DFT results

compound & space group & case & method & remark & result \\
\hline
clean TiN(100) & - & reaction HfCl4 → HfCl3* + Cl* (dissociative adsorption), 1.16 nm² surface cell & r2SCAN+rVV10 & its electronic state is in doubt & ZPE shift of the forward reaction barrier, from the adsorbed state -0.02 eV; zero-point vibrational contribution to the energy of the activated complex, relative to the separated reactants 0.02 eV; ΔZPE of reaction (separated reactants → product) 0.02 eV \\
RhAl (CsCl prototype), Σ3 (111)[1$\bar{1}$0] symmetric tilt grain boundary, Rh on Al site & - & substituting on the most compressed Al site, one antisite atom per 0.61 nm² & r²SCAN & not checked against measurements & E$_{seg}$ relative to a substitutional site in bulk RhAl (negative if bound) -0.06 eV \\
the reaction Ir(CH2CHCH2)3* + O* → Ir(CH2CHCH2)2* + CH2CH(CH2)O* on Ir(111) & - & - & harmonic transition-state theory on RPBE//rev-vdW-DF2 & only an estimate, as no saddle converged & lg(k$_f$/s⁻¹) at 200 °C, site-normalised, unit coverages 6.7; lg(k$_f$/s⁻¹) at 300 °C, site-normalised, unit coverages 7.6; lg(k$_f$/s⁻¹) at 400 °C, site-normalised, unit coverages 8.3; base-10 logarithm of the per-site reverse rate constant in s⁻¹ at 300 °C and unit coverages -7.1 \\
free pair of neutral germanium and yttrium atoms & - & lowest state found, referenced to the free atoms & scalar-relativistic LDA & not checked against measurements & interaction energy at a separation of 1.3 Å 40.69 eV; interaction energy at a separation of 1.4 Å 26.03 eV; interaction energy at a separation of 1.5 Å 16.30 eV; interaction energy at a separation of 1.6 Å 9.826 eV; interaction energy at a separation of 1.8 Å 2.530 eV; interaction energy at a separation of 2 Å -0.897 eV \\
the reaction RuCp2* → Ru(cyclo[CCHCHCHCH])(Cp)* + H* on Ru(0001) precovered with 7.5 H per nm² & - & 1.59 nm² cell & harmonic transition-state theory on RPBE//rev-vdW-DF2 & any barrier to entering the layer is left out; may be too fast, as any rise to the separated fragments isn't counted & decadic logarithm of the reactive sticking coefficient at 300 °C in the absence of blocking by the layer -9.7 \\
gaseous Al(SiH3) & - & name: (silyl)aluminium & ωB97M-V//ωB97X-D3(BJ) & - & Al(3p) character of the hole left by vertical ionisation 31 %; Si(3p) character of the hole left by vertical ionisation 27 %; Al(3s) character of the hole left by vertical ionisation 25 %; H(1s) character of the hole left by vertical ionisation 7 %; vacated-MO fraction outside the free atoms' occupied AO shells (vertical ionization) 7 %; root-mean-square (RMS) radius of the orbital from which the electron is removed in vertical ionization 2.1 angstrom \\
Co (cobalt) & Fm$\bar{3}$m & freestanding 0.73-nm-thick (110)-oriented thin film, 6 ML, T = 300 K, I ∥ [1$\bar{1}$0] & GGA-PBEsol & not checked against measurements & conductance per unit width in the ballistic limit (Fermi energy shifted by -0.2 eV) 13.8 G₀/nm; conductance per unit width in the ballistic limit (Fermi energy shifted by -0.1 eV) 13.5 G₀/nm; conductance per unit width in the ballistic limit (Fermi energy shifted by +0.1 eV) 12.3 G₀/nm; conductance per unit width in the ballistic limit (Fermi energy shifted by +0.2 eV) 12.9 G₀/nm \\
hexagonal gallium nitride & - & Ga-site In (InGa), neutral defects, 1 × 10²⁰ cm⁻³, directionally averaged & PBEsol (partly with r2SCAN force constants) + T-matrix and Boltzmann transport & the same calculation in r2SCAN missed its lab check & reduction in lattice thermal conductivity at 300 K 37 %; 1/κ$_{defective}$ − 1/κ$_{pristine}$ at 300 K 2.6 m K/kW \\